Simulation summary

Compound	System	Functional	Remark	Emission peak energy for radiative hole capture in charge state -1 [eV]
rhombohedral germanium monotelluride	interstitial Ru	r2SCAN+rVV10 with HSE06 band edges	a lower state may be missing; a charge may not be stable; such peaks were too low in GaN; this method missed its lab check on levels	0.25